With HSE06 hybrid DFT, we obtain for CoReAs₂ (#194) a formation energy of 0.0 eV atom⁻¹.